DFT results

| formula | space group | method | volume per atom [A^3/atom] |
|---|---|---|---|
| AgLi2KP2O7 | P2_1 | r2SCAN+rVV10 | 12 |
| GaInI3 | R-3 | r2SCAN+rVV10 | 40 |